Computed values

When a Co_Ru center in tetragonal Ru2NiB2 (P4/mbm) (1 in 16) is calculated with r2SCAN meta-GGA, the density of states within about 0.4 eV of the Fermi level is 0.646 states/eV per atom.
When LaAl4 (I4/mmm) is calculated with DFT-LDA, the density of states within about 0.4 eV of the Fermi level is 0.499 states/eV per atom.
We ran optPBE-vdW on TaWV2S8 (P-6m2) and found that its density of states within about 0.4 eV of the Fermi level is 0.394 states/eV per atom, its spin polarisation near the Fermi level is -24.54 % and its largest spin moment on one atom is 0.867 μB.
We ran DFT (PBEsol) on Eu3Cu2Zn2P4 (P-3m1) and found that its density of states within about 0.4 eV of the Fermi level is 1.746 states/eV per atom, its spin polarisation near the Fermi level is 94.56 % and its largest spin moment on one atom is 6.768 μB.
When a Cu_Pt center (site 2 of 2) in orthorhombic MgScPt4Si2 (Amm2) (1 in 12) is calculated with HSE06 hybrid DFT, the density of states within about 0.4 eV of the Fermi level is 0.217 states/eV per atom.
When a P_Sn center in rhombohedral BiGaSnTe (R3m) (1 in 7) is calculated with rVV10, the density of states within about 0.4 eV of the Fermi level is 0.192 states/eV per atom.
We ran HSE06 hybrid DFT on MgY3Cu8 (Cm) and found that its density of states within about 0.4 eV of the Fermi level is 0.477 states/eV per atom.
When a neutral V_C center (site 1 of 2) in monoclinic Ge2Si2C (Cm) (50-atom cell) is calculated with r2SCAN meta-GGA, the density of states within about 0.4 eV of the Fermi level is 0.098 states/eV per atom.
We ran DFT (PBEsol) on Au substituting for Fe in Cu3FeS4 (I-42m) (1 in 4) and found that its density of states within about 0.4 eV of the Fermi level is 0.655 states/eV per atom, its spin polarisation near the Fermi level is 10.23 %, its net spin moment of the cell is 7.886 μB and its largest spin moment on one atom is 2.478 μB.
We ran mBEEF on monoclinic Ti3Nb2Cr2 (C2/m) and found that its density of states within about 0.4 eV of the Fermi level is 1.270 states/eV per atom.
When In substituting for Nb in Ta2NbMoSe8 (P-6m2) (1 in 4) is calculated with rVV10, the density of states within about 0.4 eV of the Fermi level is 0.533 states/eV per atom.
We ran HSE06 hybrid DFT on a neutral Au_Ti center in tetragonal TiNbAu (P4/nmm) (24-atom cell) and found that its density of states within about 0.4 eV of the Fermi level is 0.684 states/eV per atom.
When monoclinic ordered Si0.5Ge0.5Bi3O7 (C2) is calculated with HSE06 hybrid DFT, the density of states within about 0.4 eV of the Fermi level is 0.221 states/eV per atom.
We ran EV93 on an In_Au center in tetragonal MgAu2Sn (P4/mmm) (1 in 16) and found that its density of states within about 0.4 eV of the Fermi level is 0.326 states/eV per atom.
When a Ni_Cu center (next to 6 Al and 6 Cu) in rhombohedral Ag2Cu2Al3 (R3m) (1 in 8) is calculated with HSE06 hybrid DFT, the density of states within about 0.4 eV of the Fermi level is 0.240 states/eV per atom.
When a Ge_V center in D022 VAl3 (1 in 9) is calculated with HISS, the density of states within about 0.4 eV of the Fermi level is 0.253 states/eV per atom.
We ran HSE06 hybrid DFT on orthorhombic TaCoTe5 (Cmcm) and found that its density of states within about 0.4 eV of the Fermi level is 0.333 states/eV per atom.
We ran HSE06 hybrid DFT on a neutral Sb_In center in tetragonal BaIn2Sb (P4mm) (32-atom cell) and found that its density of states within about 0.4 eV of the Fermi level is 0.268 states/eV per atom.
When a Zn_Sn center in cubic Rh3Sn (Pm-3m) (11.1% Zn) is calculated with r2SCAN meta-GGA, the density of states within about 0.4 eV of the Fermi level is 0.986 states/eV per atom.
We ran TM on Sn substituting for Ti in TiGaF6 (R-3) (1 in 4) and found that its density of states within about 0.4 eV of the Fermi level is 0.147 states/eV per atom, its spin polarisation near the Fermi level is 99.47 %, its net spin moment of the cell is 2.001 μB and its largest spin moment on one atom is 0.607 μB.
We ran BEEF-vdW on a neutral In_i center in orthorhombic InMnTiS3 (Cmcm) (36-atom cell) (remark: not the ground state; doubtful) and found that its density of states within about 0.4 eV of the Fermi level is 0.481 states/eV per atom and its largest spin moment on one atom is 2.920 μB.
We ran r2SCAN+SOC on monoclinic Sr3Ag9In2 (C2/m) and found that its density of states within about 0.4 eV of the Fermi level is 0.406 states/eV per atom.
We ran DFT (PBEsol) on tetragonal Ca3Ir4Sn4 (I-42m) and found that its density of states within about 0.4 eV of the Fermi level is 0.466 states/eV per atom.
We ran DFT-LDA on tetragonal Pd3Au12In (P4/mmm) and found that its density of states within about 0.4 eV of the Fermi level is 0.311 states/eV per atom.
When Ga substituting for Al in TaAl (I41/amd) (1 in 18) is calculated with HSEsol, the density of states within about 0.4 eV of the Fermi level is 0.443 states/eV per atom.
When delafossite PdCoO2 (R-3m) is calculated with DFT-LDA, the density of states within about 0.4 eV of the Fermi level is 0.457 states/eV per atom.
We ran HSE06 hybrid DFT on a neutral H_i center in tetragonal Mg2Sc3Ag (P4/mmm) (24-atom cell) and found that its density of states within about 0.4 eV of the Fermi level is 0.627 states/eV per atom.
When a neutral Cu_Ti center (next to 4 Cu and 8 Ti) in tetragonal Ti3Cu (P4/mmm) (32-atom cell) is calculated with HSE12s (remark: doubtful: the average over energy may be far from the value at the Fermi level itself, and can even change the other way), the density of states within about 0.4 eV of the Fermi level is 0.731 states/eV per atom.
When Mn2Ga3 (P4/m) is calculated with r2SCAN+rVV10, the density of states within about 0.4 eV of the Fermi level is 0.423 states/eV per atom, the spin polarisation near the Fermi level is -14.98 % and the largest spin moment on one atom is 3.261 μB.
When a Pb_Au center (site 4 of 4) in orthorhombic Ba2Au5As3 (C222) (1 in 15) is calculated with SCAN+rVV10, the density of states within about 0.4 eV of the Fermi level is 0.354 states/eV per atom.
When a neutral Al_Ti center in hexagonal TiPtAl (P63/mmc) (36-atom cell) is calculated with HSEsol, the density of states within about 0.4 eV of the Fermi level is 0.474 states/eV per atom.
When triclinic In2Al4N3P3 (P1) is calculated with DFT-LDA, the density of states within about 0.4 eV of the Fermi level is 0.110 states/eV per atom.